Calculated properties

PET-MAD-S 1.6 (machine-learned potential) predicts that HfMgO₆SnZn (space group R3) (+2.4% strain along the [0001] axis, no transverse cell relaxation) has an E(ε) − E(0) of 5.067 meV per atom and a uniaxial tensile stress (negative in compression) of 5.824 GPa.

PET-MAD-S 1.6 (machine-learned potential) gives alpha-quartz SiO2 (space group P3221) (+1.2% biaxial strain in the (10-10) plane) an E(ε) − E(0) of 1.223 meV per atom and a mean biaxial stress (tension positive) of 1.281 GPa.

revPBE predicts that Pb2ZrGeO6 (space group Amm2) (-2.4% biaxial strain in the (100) plane) has an E(ε) − E(0) of 5.094 meV per atom and a mean biaxial stress (tension positive) of -2.575 GPa.

r2SCAN gives Ge₂MgSb₄Sn (space group Cm) (uniaxial [010] strain of -1.5%) (remark: doubtful) an E(ε) − E(0) of 1.890 meV per atom.